[r2SCAN] RhPt5Cu4 [P4/mmm]: bulk modulus = 225 GPa
[PET-OMat-S (machine-learned potential)] NaBaAgGeS4 [I-4]: bulk modulus = 38 GPa
[HSE06] ordered Mg0.25Zn0.75Po [P-43m]: bulk modulus = 38 GPa
[r2SCAN] Rb2CaF2I2 [I4/mmm]: bulk modulus = 21 GPa
[PET-OMat-S (machine-learned potential)] Sr3Tl [P4/mmm]: bulk modulus = 15 GPa
[PBEsol] ZrNi7 [P-6m2], on the lattice of NbNi7: bulk modulus = 236 GPa
[PBEsol] CoPtPd2 [Pmm2]: bulk modulus = 226 GPa
[Stillinger-Weber (force field)] Cd2Hg2SeTe3 [Cm]: bulk modulus = 45 GPa
[PET-OMAD-S (machine-learned potential)] CaPb2Te3 [P-3m1]: bulk modulus = 36 GPa
[r2SCAN] CaLa2CoO6 [R-3]: bulk modulus = 148 GPa
[PET-OMat-S (machine-learned potential)] PrRhNiPbSb [P4/nmm]: bulk modulus = 96 GPa
[r2SCAN] La2FeIr4Si3 [P-4m2] (remark: not the ground state): bulk modulus = 172 GPa
[MACE-MPA-0 (machine-learned potential)] Cu2ZnSiS2Se2 [Fmm2]: bulk modulus = 68 GPa
[r²SCAN+D3(BJ)] AgSb2Br12 [P-1]: bulk modulus = 15 GPa
[PBEsol] RbIn2GaI4 [P2/m]: bulk modulus = 17 GPa
[LDA] ZrMnIrGe [F-43m]: bulk modulus = 231 GPa